With GGA-PBEsol, we obtain for Fe$_{2}$Pt (C2/m, #12) (at 9 GPa) a distance from Fe to its farthest first-shell neighbor of 2.994 Å and a relative volume change of -3.797 %.
Calculations on Lu$_{2}$Pt$_{2}$O$_{7}$ (Fd$\bar{3}$m, #227) (-3.6% biaxial strain in the (111) plane) with r²SCAN yield an electron band mass of 1.15 m0.
With r2SCAN+rVV10, we obtain for SbPbF7 (P-1) a m$_{h}$* (harmonic average over directions) of 3.045 m0.
Calculations on Li$_{7}$Cu (Fm$\bar{3}$m, #225) with SevenNet-0 (machine-learned potential) yield a mean atomic volume of 17.2 Å³ per atom.
With BEEF-vdW, we obtain for Mn$_{6}$S$_{4}$SeTe (Cm, #8) (on the lattice of Cd6S4SeTe) a largest local spin magnetic moment μ$_{spin}$ of 4.475 μB.
Calculations on HgZnO2 (R-3m) (-2.4% biaxial strain in the (10-10) plane) with r²SCAN (remark: doubtful: a label or description may not fit the structure that was computed) yield an electron band mass of 0.43 m0.
Calculations on ScPtAuCu (Pmmm) (+0.75% biaxial strain in the (001) plane) with MS1 yield a density of electronic states g(E) within roughly 0.2 eV on either side of the Fermi level of 0.469 states/eV per atom, a mean Fermi speed of 5.145 10⁵ m/s, an E$_{strain}$ of 0.629 meV/atom and a mean biaxial stress (tension positive) of 1.321 GPa.
Calculations on C$_{16}$H$_{6}$F$_{4}$N$_{2}$O$_{2}$ (P2$_{1}$/c, #14) (at 6 GPa) with r2SCAN+D3(BJ) (remark: doubtful) yield a m$_{h}$* (harmonic average over directions) of 2.494 m0.
With vdW-DF2, we obtain for YCu$_{2}$O$_{4}$ (I4$_{1}$/a, #88) (+1.5% biaxial strain in the (001) plane) a density of electronic states g(E) within roughly 0.4 eV on either side of the Fermi level of 0.376 states/eV per atom, a spin polarisation near the Fermi level of 27.48 % and a largest local spin magnetic moment μ$_{spin}$ of 0.255 μB.
With SevenNet-0 (machine-learned potential), we obtain for CaOF (C2/m) a mean atomic volume of 13.4 Å³ per atom.
Calculations on Mo$_{2}$Ge$_{3}$ (C2/m, #12) with RPA@r2SCAN yield a heat of formation of 0.03 eV per atom.
Calculations on Y3VCo8 (R3m) with GGA-PBEsol (remark: doubtful) yield a density of electronic states g(E) within roughly 0.4 eV on either side of the Fermi level of 1.343 states/eV per atom, a spin polarisation near the Fermi level of -47.44 % and a largest local spin magnetic moment μ$_{spin}$ of 1.567 μB.